Calculated properties

formula & case & functional & result \\
\hline
product adduct in the gas-phase ligand-exchange reaction of HfF₄ with TiCl₄ to give HfClF₃ and TiCl₃F & singlet & ωB97X-D3(BJ) & Ti-F distance (bond that the reaction forms) 1.90 Å; Ti-F Mayer bond order (bond that the reaction forms) 0.55 \\
gaseous TiF2(OH)⁻ & singlet, anion of: difluoro(hydroxo)titanium & ωB97X-D3(BJ) & Ti-F distance (center to ligand) 1.855 Å; Ti-O distance 1.899 Å; F-Ti-F angle 122 degrees; F-Ti-O angle 119 degrees \\